Simulation summary

Calculations on a Si atom (bonded to 1 O at 1.64 Å and 3 Si at 2.33 to 2.35 Å; 3.0 Å from the defect's centre; 2.4 Å into the Si from the interface) at a regular Si-Si bond with added H (charge -1; 0.5 Å into the Si from the interface) in a stack of SiO2/Si(001) stack (structure 3) with HSE06 ΔSCF (remark: atoms' shifts narrowly missed their lab check; one small model of the interface; the passivant doesn't stay bonded at the defect; the named bond stays whole, and another breaks; the frozen core made Si's shifts 12% too large in test molecules) yield a BE(Si 2p) − mean BE(Si 2p inside defect-free Si) of 0.19 eV.